DFT results

SevenNet-0 (machine-learned potential) predicts that Ga2Al3As5 (Cm) (-2.4% uniaxial strain along [100]) has a V/N of 23 Å³/atom. rVV10 gives ZrAg4 (I4/m) a V/N of 19 Å³/atom.